| crystal | case | theory | remark | result |
|---|---|---|---|---|
| Mo(110), with half a layer of O in threefold hollows (2×1) | surface Mo atom (bonded to O and 10 Mo, and to C of the adsorbate; 1.1 Å below the adsorbate-free surface's top heavy atom) beside intact adsorbed tricarbonyl(1,3-cyclohexadiene)ruthenium, coverage 0.89 per nm² | r²SCAN+rVV10 | a bond of the surface opens | d_Mo-O 2.08 Å; shortest Mo-Mo bond distance 2.60 Å; upper end of the Mo–Mo bond-length range 3.22 Å; Mo(surface)-C(adsorbate) bond distance 2.13 Å |
| bare (-111) surface of monoclinic HfO2 | Mo atom (bonded to O and 4 Cl, and to O of the surface) of intact adsorbed MoOCl4, coverage 0.76 per nm² | r²SCAN+rVV10 | - | d_Mo-O 1.66 Å; shortest Mo-Cl bond distance 2.28 Å; distance from Mo to its farthest bonded Cl neighbor 2.69 Å; adsorbate–substrate bond distance d(Mo–O) 1.84 Å; height h above the top non-H atom of the adsorbate-free slab 1.9 Å |